First-principles data

| formula | theory | remark | result |
|---|---|---|---|
| MoSi2(110) on a Ba3SnO(111) substrate | r²SCAN+rVV10 | - | separation work 1.76 J m⁻²; minimum interfacial distance 2.91 Å; work function of the film minus that of the substrate 1.56 eV |
| ZrC(100) on a SrS(100) substrate | r²SCAN+rVV10 | this method failed a lab check: work of separation | separation work 0.59 J m⁻² |
| TlBr(110) on a Gd2O3(110) substrate | r²SCAN+rVV10 | - | separation work 1.01 J m⁻²; minimum interfacial distance 2.59 Å; interface dipole potential 1.46 eV |
| P-4m2 Si3Ge(112) [diamond structure (110)] on F-43m NbRuSb(110) | r²SCAN+rVV10 | - | separation work 2.54 J m⁻²; minimum interfacial distance 2.44 Å |